Simulation summary

1. MgSnO2 (space group Cm), F substituting for O (site 5 of 6), 1 in 16: r2SCAN+D3(BJ) total magnetization of the cell 1 μB, maximum site-projected spin moment 0.026 μB
2. In6Ga2Se5S3 (space group Pm), Br substituting for Se (site 1 of 5), 20% Br: AM05 (remark: doubtful) total magnetization of the cell 0.459 μB, maximum site-projected spin moment 0.034 μB